crystal	symmetry	system	method	result
YZrCoNiAl	Pmm2, No. 25	superlattice, 1/1 stacking	TM	electronic DOS in a window of about ±0.4 eV centered on the Fermi energy 0.939 states/eV per atom
UBiTe	P4/nmm	-	DFT (r2SCAN)	atomic volume 31.1 Å^3/atom
Cr₂CN	P6̄m2, No. 187	superlattice, 1/1 stacking	DFT-PBEsol	formation enthalpy -0.44 eV per atom
NaCuMnTeSe	P3m1, No. 156	superlattice, 3/3 stacking	hybrid DFT (HSE06)	theoretical band-gap energy 0.82 eV
ScCu2Ag2Sn	P-4m2	2 + 2 superlattice	rMS-RPBEl	electronic DOS in a window of about ±0.4 eV centered on the Fermi energy 0.406 states/eV per atom
Mg₃ZnS₄	P4̄3m, No. 215	-	WC	theoretical band-gap energy 2.79 eV
Sc₂Pt₂Pd₂ZnCd	P4̄m2, No. 115	superlattice, 2/2 stacking	MACE-MPA-0 (machine-learned potential)	atomic volume 16.8 Å^3/atom
NiO2	-	sheet	PBEsol+DMFT	largest long-lived d-shell local moment in the paramagnetic state 0.000 μ_B; largest instantaneous d-shell magnetic moment 1.191 μ_B